r2SCAN+rVV10 shifted to the HSE06 gap predicts that CsHo3Te5 (Pnma) has a long-wavelength refractive index of 2.67, an electronic dielectric constant of 7.15, an index of refraction at 589 nm of 3.15, a birefringence Δn at long wavelengths of 0.094, a birefringence at 589 nm of 0.114 and an optical absorption edge at 1 μm⁻¹ (direct transitions only) of 2.14 eV. r2SCAN+rVV10 shifted to the HSE06 gap predicts that Rb2TbYS4 (P2/m) has a long-wavelength refractive index of 2.15, an electronic dielectric constant of 4.61, an index of refraction at 589 nm of 2.25, a birefringence Δn at long wavelengths of 0.084, a birefringence at 589 nm of 0.106 and a Vd of 15. r2SCAN+rVV10 shifted to the HSE06 gap predicts that NpCuCl5 (C2/c) has a long-wavelength refractive index of 2.10, an electronic dielectric constant of 4.40, an index of refraction at 589 nm of 2.77, a birefringence Δn at long wavelengths of 0.199, a birefringence at 589 nm of 1.546 and an optical absorption edge at 1 μm⁻¹ (direct transitions only) of 1.88 eV. r2SCAN+U shifted to the HSE06 gap gives MoIn3O7 (P2_1) a long-wavelength refractive index of 2.30, an electronic dielectric constant of 5.28, an index of refraction at 589 nm of 2.50, a birefringence Δn at long wavelengths of 0.197, a birefringence at 589 nm of 0.225 and an optical absorption edge at 1 μm⁻¹ (direct transitions only) of 2.20 eV. r2SCAN+rVV10 shifted to the HSE06 gap predicts that Fr3As2Br9 (P-3m1) has a long-wavelength refractive index of 2.24, an electronic dielectric constant of 5.00, an index of refraction at 589 nm of 2.46, a birefringence Δn at long wavelengths of 0.008, a birefringence at 589 nm of 0.024 and an optical absorption edge at 1 μm⁻¹ (direct transitions only) of 2.66 eV. r2SCAN shifted to the HSE06 gap gives KZr2(AsO4)3 (R-3c) a long-wavelength refractive index of 1.69, an electronic dielectric constant of 2.84, an index of refraction at 589 nm of 1.71, a birefringence Δn at long wavelengths of 0.018, a birefringence at 589 nm of 0.019 and a Vd of 45. r2SCAN+rVV10 shifted to the HSE06 gap predicts that Rb2SiS4 (C2/m) has a long-wavelength refractive index of 1.98, an electronic dielectric constant of 3.91, an index of refraction at 589 nm of 2.04, a birefringence Δn at long wavelengths of 0.262, a birefringence at 589 nm of 0.308 and a Vd of 21. r2SCAN shifted to the HSE06 gap gives KAsF6 (R-3m) a long-wavelength refractive index of 1.41, an electronic dielectric constant of 1.98, an index of refraction at 589 nm of 1.41, a birefringence Δn at long wavelengths of 0.009, a birefringence at 589 nm of 0.009 and a Vd of 110.